Calculated properties

compound  space group  theory  result
Ca3PdAg  P21/c  r2SCAN  calculated band gap Eg 0.00 eV
SnSb2Te4  Cmcm  r²SCAN+rVV10  imaginary dielectric function ε2 (interband only) at 3 eV 16; imaginary dielectric function ε2 (interband only) at 5 eV 3.8
Rb2SrNpS4  P2/m  r²SCAN+rVV10  Np-projected spin moment magnitude from a calculation with spin-orbit coupling 2.80 μB; total spin moment (SOC included) 2.87 μB per formula unit
AgHg2InSe4  Cm  HSE06 with spin–orbit coupling  electron effective mass 0.06 m₀
Ca2SnGe2  P4/mbm  r2SCAN  C11 78.0 GPa; C12 46.5 GPa; C13 22.7 GPa; C33 106 GPa; C44 35.1 GPa; C66 22.8 GPa
MgZrPd2Ga2  P-3m1  r2SCAN  electric field gradient (EFG) Vzz at gallium nuclei 12.9 ×10²¹ V/m²; electric field gradient asymmetry η at the gallium nucleus 0.00; magnitude of CQ(Ga) 53.4 MHz; highest Ga NQR frequency 26.7 MHz
Ru2OBr8  C2/m  HSE06  calculated Eg^dir 0.90 eV; calculated fundamental gap including spin–orbit effects 0.75 eV
CsCrP2O2Se5  P1  r²SCAN+rVV10 shifted to the HSE06 gap  refractive index n (λ → ∞) 2.49; electronic contribution to the dielectric constant 6.18; index of refraction at 589 nm 3.00; birefringence Δn at long wavelengths 0.559; double refraction for 589 nm light 1.151; direct absorption onset at α = 1 μm⁻¹ 1.95 eV
La2Mg4CoRh  Amm2  r2SCAN  net magnetization 0.18 μB/atom
Rb3Na2HgF9  P-3m1  r2SCAN  average volume of rubidium atoms by Bader partitioning 25.6 Å^3; average volume of sodium atoms by Bader partitioning 7.6 Å^3; average volume of mercury atoms by Bader partitioning 14.1 Å^3; average volume of fluorine atoms by Bader partitioning 16.3 Å^3
Ca2Pt2Ga3Ge  Cm  r2SCAN  C11 113 GPa; C12 59.4 GPa; C13 29.7 GPa; C22 177 GPa; C23 89.4 GPa; C33 108 GPa
C6H2CdN2O4  P21/c  r²SCAN+rVV10  energy above the hull (EAH) 225 meV atom⁻¹; cohesive energy (E_coh) 5.41 eV atom⁻¹; ρ 2.88 g/cm^3
Ca3Zn2In3  Cmcm  r2SCAN  imaginary dielectric function ε2 (interband only) at 0.5 eV 50; imaginary dielectric function ε2 (interband only) at 0.75 eV 31; imaginary dielectric function ε2 (interband only) at 1 eV 24; imaginary dielectric function ε2 (interband only) at 1.25 eV 27; imaginary dielectric function ε2 (interband only) at 1.5 eV 32; imaginary dielectric function ε2 (interband only) at 2 eV 17
Na3MnF7  Cm  r²SCAN+U  electron occupation of the 3d subshell per manganese atom 4.6; occupied Mn 3d band centre relative to the VBM -4.99 eV; electron occupation of the 2p subshell per fluorine atom 5.6; occupied F 2p band centre relative to the VBM -3.16 eV
full-Heusler Ni2HfSn  Fm-3m  r2SCAN  plasma frequency 4.17 eV; rms electron group velocity at EF 4.71 ×10⁵ m/s; figure of merit ρ0λ 13.6 ×10⁻¹⁶ Ω m²
C  Fd-3m  r²SCAN shifted to the HSE06 gap  direct absorption onset at α = 10 μm⁻¹ 7.09 eV; α_dir(589 nm) 0.00 per μm; theoretical maximum power conversion efficiency of a 0.5 μm thick solar cell from direct absorption 0.0 %
BaMnNiP2  I-4m2  HSE06  calculated band gap Eg 0.00 eV
CuIn3As2Se2  P-4m2  r²SCAN+rVV10  imaginary dielectric function ε2 (interband only) at 0.5 eV 3.2; imaginary dielectric function ε2 (interband only) at 0.75 eV 2.9; imaginary dielectric function ε2 (interband only) at 1 eV 2.9; imaginary dielectric function ε2 (interband only) at 1.25 eV 4.0; imaginary dielectric function ε2 (interband only) at 1.5 eV 4.8; imaginary dielectric function ε2 (interband only) at 2 eV 5.1
Ba5Sm8Mn4O21  I4/m  r²SCAN+U  C16 5.0 GPa
Mg7Si2O8(OH)6  P63  r2SCAN  B/G ratio 1.49; longitudinal elastic wave velocity (vl) 8.18 km/s; transverse wave speed cT 4.87 km/s; mean sound speed 5.39 km/s; Debye temperature θD 778 K; lower limit of lattice thermal conductivity 2.3 W/mK
Cu5Zn4  I4/mmm  r2SCAN  average volume of copper atoms by Bader partitioning 12.4 Å^3; average volume of zinc atoms by Bader partitioning 12.2 Å^3
VHI4  C2/c  r²SCAN+U+rVV10  electric field gradient (EFG) Vzz at vanadium nuclei -8.38 ×10²¹ V/m²; electric field gradient asymmetry η at the vanadium nucleus 0.04; magnitude of CQ(V) 10.5 MHz; highest V NQR frequency 2.26 MHz; electric field gradient (EFG) Vzz at hydrogen nuclei 0.42 ×10²¹ V/m²; electric field gradient asymmetry η at the hydrogen nucleus 0.03
RbK2Pb2F7  C2/m  r2SCAN  me* (4° from [001]) 0.57 m₀; me*[010] 0.95 m₀; effective electron mass at 4° to the a* axis 1.0 m₀
AuTe2F  Cm  r²SCAN+rVV10  absorption cross section per particle volume (C_abs/V) for a small sphere immersed in water, 400 to 700 nm 14 μm²/μm³; absorption cross section per particle volume (C_abs/V) for a small sphere immersed in water, 700 to 1350 nm 2.8 μm²/μm³